[r2SCAN+rVV10] Pd₆Ba₃Sb₂As (P-3m1, #164): magnitude of the As quadrupole coupling constant = 86.0 MHz, highest zero-field quadrupole resonance frequency of the As nuclei = 43.0 MHz